the gas-phase dissociative ionization e⁻ + Si(O)HMe → Si(O)Me⁺ + H + 2 e⁻ was studied in PBE0-D3(BJ)//ωB97X-D3(BJ) (remark: not checked against measurements), where its 0 K thermochemical threshold energy equals 11.66 eV.
Within r²SCAN+rVV10//rev-vdW-DF2, (CH₃)₃CN/β-Mo₂N(001) (mixed Mo/N termination) (remark: the same calculation in rev-vdW-DF2 missed its lab check) is found to have a formation energy taking CH₄(g), NH₃(g) and H₂(g) as reference states of 1.72 eV.
an interstitial O2 molecule in amorphous In-Ga oxide (In:Ga = 1:2) (at a site beside a void where it rests at charge 0 as a triplet O2 molecule, with O bonded to Ga at 2.26 Å, and O bonded to no metal) was studied in HSE06 (relaxed in HSE06) (remark: a learned potential made the glass; not checked against measurements, and a related check on crystals missed; one site in one model), where its (-2/0) defect level below the bottom of the conduction band equals 0.89 eV, its (-1/0) defect level below the bottom of the conduction band equals 1.30 eV and its (-2/-1) defect level below the bottom of the conduction band equals 0.47 eV.
Within r2SCAN meta-GGA, the N_O defect in a-Ga-Zn-O (Ga/Zn = 5/1) (charge 0, with N bonded to Ga at 1.88 Å, Ga at 1.91 Å, Ga at 1.94 Å) (remark: a learned potential made the glass) is found to have a Bader partial charge on that nitrogen of -1.15 e.
A Ru substitutional on Zr in monoclinic zirconia (space group #14) (charge -2) was studied in r2SCAN meta-GGA, where its Bader charge on a single O atom at 2.0 Å from the defect centre equals -1.21 e, its O QTAIM charge (single atom, 2.1 Å from the defect centre, lower-valued of 2 site types there) equals -1.29 e, its O Bader charge averaged over 2 atoms of the type with the higher signed value among 2 types 2.1 Å from the defect center equals -1.22 e, its Bader charge on a single O atom at 2.2 Å from the defect centre equals -1.32 e, its Bader charge on a single O atom at 2.3 Å from the defect centre equals -1.30 e and its Bader charge on a single O atom at 2.9 Å from the defect centre equals -1.31 e.
Within HSE06 on r²SCAN geometries, an O atom (bonded to 2 In and 2 Ga at 1.85 to 2.43 Å) in amorphous phase of In-Ga-Zn-O with 2:1:1 cation stoichiometry (defect-free, quenched sample 7) (remark: such values missed their lab check; a learned potential made the glass) is found to have a ¹⁷O C_Q of -3.41 MHz.
an interface-adjacent O vacancy for o-Hf₀.₅Zr₀.₅O₂(100) on a-SiO₂ (4.5 Å into the orthorhombic Hf0.5Zr0.5O2 from interface 2, at a site bonded to 1 Hf + 2 Zr) was studied in HSE06 hybrid DFT (remark: one site in one model; this method missed its lab check), where its vertical level above valence band of orthorhombic Hf0.5Zr0.5O2 (charge +1 to 0) equals 4.96 eV, its E_relax after vertical transition (+1 → 0) equals 0.93 eV, its vertical level above valence band of orthorhombic Hf0.5Zr0.5O2 (charge 0 to +1) equals 3.06 eV, its E_relax after vertical transition (0 → +1) equals 0.97 eV and its ΔQ (+1/0) equals 3.0 amu^½ Å.
The ligand transfer F* + SiCl4 → Cl* + SiFCl3, which hands Cl to a top Hf atom (originally bonded to 5 F and 3 O) on fluorinated monoclinic HfO2(-111), with 18.3 F per nm² (1.31 nm² cell) was studied in RPBE//r²SCAN+rVV10 (remark: r2SCAN+rVV10 missed its lab check on barriers; the starting site has a lower form; the surface is metastable, as it has a lower form), where its energy barrier from the adsorbed state equals 1.64 eV, its transition state energy with respect to the separated reactants equals 1.97 eV and its activation energy of the reverse reaction, measured from the adsorbed products equals 0.66 eV.
Within optB88-vdW//r²SCAN+rVV10, H2O adsorbed on a full inhibitor layer of 3-hexyne (bound by hexyne → C6H9* + ½ H2; 3.4 per nm²) on pristine W(110) (1.48 nm² cell) (remark: r2SCAN+rVV10 missed its lab check on layers' densities and losses) is found to have a ΔE_ads for the molecularly adsorbed state (negative = stable) of -0.26 eV.
a Si dangling bond (backed by two Si and one Ge) with added F near the interface of HfO2/SiO2 on Si0.5Ge0.5(001) strained to Si (0.6 Å into the Si0.5Ge0.5 from interface 1, the upper (001) face of Si0.5Ge0.5 against SiO2) was studied in HSE06 hybrid DFT (remark: one site in one model; the site was built around H, so may be tight; a lower structure may be missing; not checked against measurements), where its dissociation energy for release of a free F atom, defect charge q = 0 in both initial and final states equals 5.68 eV, its binding energy relative to an isolated F atom (positive if bound) with the Fermi level at the valence band maximum of Si₀.₅Ge₀.₅ equals 5.68 eV, its energy gain on capture of a neutral F atom from vacuum (Fermi level at the centre of the Si₀.₅Ge₀.₅ gap, positive if exothermic) equals 5.61 eV and its binding energy relative to an isolated F atom with the Fermi level at the conduction band minimum of Si₀.₅Ge₀.₅ (positive = bound) equals 5.24 eV.
Within r2SCAN meta-GGA, P on the Si site at the coincidence interface between tetragonal WSi₂(110) and Ti-terminated TiN(111) (one solute atom per 0.71 nm², matched at 4:9 surface cells, rotated by 0.2°, TiN strained by 1.2% and 0.4%) (remark: not checked against measurements; an idealized interface, with no sites tried inside the TiN; the conductor would break within itself first) is found to have a free surface segregation energy, bulk WSi₂ substitutional site → WSi₂ fracture surface (negative when surface-bound) of -0.69 eV.
Within r2SCAN meta-GGA, V_O near the a-HfO₂/a-InGaZn₄O₇ interface (0.2 Å into the amorphous HfO2 from interface 1, total charge 0, reaction: the O vacancy + H2 → 2 H on its cations) (remark: one path at one site in one model; more than one step, with one saddle converged; not checked against measurements) is found to have a ΔETS vs. neutral site + H₂(g) of 0.90 eV.
Within PBE0-D3(BJ)//ωB97X-D3(BJ), the gas-phase dissociative ionization e⁻ + Zr(allyl)Cl3 → ZrCl3⁺ + allyl + 2 e⁻ (remark: not checked against measurements) is found to have a 0 K thermochemical threshold energy of 10.49 eV.
the aqueous cleavage of the Si-O bond of SiF3-OSiF3 (a cluster model of SiO2) by HF with H3O⁺ (3 further explicit waters, etchant at 1 mol/L, its parts already together, an alternative to the lowest path found, associative path) was studied in LC-ωPBE-D3(BJ)/SMD//B3LYP-D4 (remark: this method missed its lab check), where its ΔG‡ at 25 °C (maximum rise in G from the reactants or any prior minimum) equals 54.0 kJ mol⁻¹.
Within scalar-relativistic LDA, an isolated neutral Mg–Rh atom pair (lowest electronic state found, relative to the separate atoms) (remark: not checked against measurements) is found to have an E_int at R = 1.1 Å of 54.19 eV, an E_int at R = 1.2 Å of 33.44 eV, an E_int at R = 1.3 Å of 20.47 eV, an E_int at R = 1.4 Å of 12.44 eV, an E_int at R = 1.5 Å of 7.427 eV and an E_int at R = 1.6 Å of 3.956 eV.
Within ωB97M-V//PBE0-D3(BJ), gaseous Fe(iPr-amd)2 (iPr-amd: N,N'-diisopropylacetamidinato) is found to have an ET − EQ of 45.3 kJ mol⁻¹.
Within rev-vdW-DF2, the reaction MoO(PhEt)* → MoO* + PhEt* on Mo(110) (PhEt: ethylbenzene) (remark: this method puts whole depositions too far uphill) is found to have a ΔrE for separately adsorbed species of 0.33 eV.
a shorted capacitor of wurtzite Al0.67Sc0.33N (0001) between Ti-ended TiN(111) electrodes (12 cation planes thick, ordered alloy with zigzag chains of the rarer cation, rock-salt TiN strained to fit the film, abrupt single-domain model, planes counted from the interface that the polarization points away from) was studied in r²SCAN+rVV10 (remark: not checked against measurements; the electrode is strained by up to 5.6%), where its g(EF) for cation layer 1 equals 0.056 per eV per cation, its g(EF) for cation layer 2 equals 0.0075 per eV per cation, its g(EF) for cation layer 3 equals 0.00079 per eV per cation, its g(EF) for cation layer 4 equals 8.5e-05 per eV per cation, its g(EF) for cation layer 5 equals 1.4e-05 per eV per cation and its g(EF) for cation layer 6 equals 2.6e-06 per eV per cation.
a rutile cell of 8 TiO₂ formula units in which 1 Al and 1 Ta occupy Ti sites (lowest arrangement found, (110) film at 0% biaxial strain, space group Cm, the ideal rutile cell's axes a ≤ b, single domain at 0 K and fixed strain) was studied in DFT-LDA (remark: the same calculation in r2SCAN+rVV10 missed its lab check; for one orientation of the dopants; the cell is polar, so this may be a frozen ferroelectric's response; undoped rutile TiO2 comes out much too soft), where its directionally averaged static relative permittivity εr equals 105, its out-of-plane static dielectric constant equals 142, its total (electronic + ionic) dielectric constant along a equals 112, its b-axis static dielectric constant equals 112 and its total (ionic + electronic) dielectric constant in the c direction equals 92.6.
Within PBEsol (partly with r²SCAN force constants) + T-matrix and Boltzmann transport, interstitial H in alpha-Ga2O3 (space group R-3c) (charge +1, no free-carrier scattering, 1e20 defects/cm³, averaged over directions) (remark: the same calculation in r2SCAN missed its lab check on dopants that give free carriers; the defect's scattering is probably a little low) is found to have a reduction in lattice thermal conductivity at 300 K of 5.8 % and a Δ(1/κ) at 300 K of 4.0 m K/kW.
Within rev-vdW-DF2 on r²SCAN+rVV10 geometries, one Mo atom on free-standing graphene with a six-atom hole (one ring) whose 6 rim atoms each carry one H (remark: the same calculation in r2SCAN+rVV10 missed its lab check) is found to have a transition-state energy relative to the isolated atom, for passage through the sheet of 1.50 eV and a ΔETS for passing through the sheet (ref. adatom on pristine sheet) of 1.85 eV.
adsorbed CH₃C(C)CHC(CH₃)CO on Ru(0001) was studied in r²SCAN+rVV10//rev-vdW-DF2 (remark: the same calculation in rev-vdW-DF2 missed its lab check), where its formation energy taking CH₄(g), H₂O(g) and H₂(g) as reference states equals 5.57 eV.
Within B2GP-PLYP-D3(BJ)//ωB97X-D3(BJ), the gas-phase dissociative ionization e⁻ + ZrEtCl → ZrCl⁺ + C2H5 + 2 e⁻ (remark: not checked against measurements; a ground state's spin is unsure) is found to have a 0 K thermochemical threshold energy of 9.47 eV.
Within a collision-limit estimate on r²SCAN-D4//PBE0-D3(BJ), the gas-phase reaction FeF3 → FeF2 + F (remark: not checked against measurements) is found to have a maximum possible log10 k∞ at 200 °C, k∞ in s⁻¹ of -25.9, a maximum possible log10 k∞ at 300 °C, k∞ in s⁻¹ of -18.6 and a maximum possible log10 k∞ at 400 °C, k∞ in s⁻¹ of -13.4.